First-principles data

H-passivated Si(100)-2×1 surface made up of H–Si–Si–H dimers, band of the bend of CH bonded to two C and Hf (mixed with the rock of CH3 bonded to N; the 2nd highest in wavenumber of 6 such; one mode per cell) at the reacting site after the step Si-H* + HfCp(NMe2)3 → Si-Hf(C5H5)(NMe2)2* + HNMe2, cell area 1.2 nm² by DFT-PBEsol (remark: not checked against measurements; the product may have lower forms; rough, from few k-points) -> infrared intensity (per cell, summed over both in-plane directions) 0.0 km/mol
α-cristobalite SiO2(101) surface with 4.9 single silanol groups per nm², band of the Hf-Cl stretch of Cl bonded to Hf (one mode per cell) at the reacting site after the step Hf-O-H* + HfCl4 → Hf-O-HfCl3* + HCl (earlier: HfCl4 binds at O-H and loses Cl as HCl, then H2O replaces the grafted group's Cl with OH, releasing HCl (three times)), cell area 1.6 nm² by rev-vdW-DF2 (remark: not checked against measurements; the product may have lower forms; less sure, as it couples to atoms that were held) -> infrared intensity (per cell, field normal to the surface) 0.5 km/mol